amorphous InGaZnO4 (cooled at 270 K/ps), Ga atom (bonded to 4 O; to 5 O without the defect; 3.90 Å from the defect) at an O vacancy (charge +2; the missing O was bonded to 1 In, 1 Ga and 1 Zn; nearest metals Zn at 1.7 Å, In at 2.1 Å, Ga at 2.9 Å, Zn at 3.2 Å and Zn at 3.5 Å) by HSE06 on r2SCAN geometries (remark: such values missed their lab check; a learned potential made the glass; includes a lasting rearrangement of the glass; the sign means little, as η is near 1) → nuclear quadrupole coupling constant C_Q of ⁷¹Ga 24.8 MHz